Calculated properties

transition-state theory on RPBE with PBEsol's prefactor gives a single Mo adatom on Ru(10-10) (remark: the same calculation in r2SCAN+rVV10 missed its lab check on barriers; the slab's magnetism may be an artefact) a hopping rate per path in the easiest direction at 25 °C of 1.1e+06 s⁻¹, a hopping rate per path in the easiest direction at 100 °C of 2.2e+07 s⁻¹, a hopping rate per path in the easiest direction at 250 °C of 6.8e+08 s⁻¹ and a hopping rate per path in the easiest direction at 400 °C of 4.6e+09 s⁻¹.
transition-state theory on RPBE with r²SCAN+rVV10's prefactor gives a single Ru adatom on two layers of pseudomorphic Mo on W(110) (remark: not checked against measurements; the added element's arrangement is assumed) a hopping rate per path in the easiest direction at 25 °C of 3.4 s⁻¹, a hopping rate per path in the easiest direction at 100 °C of 790 s⁻¹, a hopping rate per path in the easiest direction at 250 °C of 390000 s⁻¹ and a hopping rate per path in the easiest direction at 400 °C of 1.2e+07 s⁻¹.
transition-state theory on r²SCAN+rVV10 gives a single Mo adatom on one layer of pseudomorphic Zn on Cu(100) (remark: not checked against measurements; the adatom is metastable, as it's lower once it enters or rearranges the surface; the adatom is partly embedded, or the surface buckles under it; the added element's arrangement is assumed) a hopping rate per path in the easiest direction at 25 °C of 1.5e+06 s⁻¹, a hopping rate per path in the easiest direction at 100 °C of 2.6e+07 s⁻¹, a hopping rate per path in the easiest direction at 250 °C of 6.8e+08 s⁻¹ and a hopping rate per path in the easiest direction at 400 °C of 4.1e+09 s⁻¹.